First-principles data

YMg3Ag4 (P4/mmm, #123) was studied in r2SCAN, where its colour CIELAB (L*) equals 88, its colour CIELAB (a*) equals -1, its colour CIELAB (b*) equals 7 and its colour CIELAB (C*) equals 7.
Within r2SCAN, La3Al4Sn2 (P-62m, #189) is found to have a colour CIELAB (L*) of 82, a colour CIELAB (a*) of 0.00, a colour CIELAB (b*) of 0.00 and a colour CIELAB (C*) of 1.
MgPdZn (Cmcm, #63) was studied in r2SCAN, where its colour CIELAB (L*) equals 87, its colour CIELAB (a*) equals 2, its colour CIELAB (b*) equals 13 and its colour CIELAB (C*) equals 13.
Mg3Ir3CuGa2 (P-62m, #189) was studied in r2SCAN, where its colour CIELAB (L*) equals 77, its colour CIELAB (a*) equals 3, its colour CIELAB (b*) equals 7 and its colour CIELAB (C*) equals 7.